When a dilute S solute in TaNb4C4 in I4/m is calculated with DFT (r2SCAN), the solution energy of S on the C site is 0.32 eV, the ΔH_sol(S on C site) at saturation is 2.15 eV and the change in supercell volume on replacing one carbon atom with sulfur is 8.7 Å3.